BaSr<sub>2</sub>Pb<sub>3</sub>S<sub>6</sub> in #12 was studied in MACE-MPA-0+D3(BJ) (machine-learned potential), where its bulk modulus B equals 50 GPa.

Within HSE12s, Rb₄H₄TeSSe₂ in Cm is found to have a bulk modulus B of 10 GPa.